Calculated properties

HSE06 run on AlCuPt2 [P4/mmm], tantalum dopant on an aluminum site (Ta_Al), 1 out of 8 finished: energy of substitution = 1.00 eV
r²SCAN+rVV10 run on SiGe [Pmm2], P substituting for Si (site 3 of 5), 1 in 16 finished: energy of substitution = 0.57 eV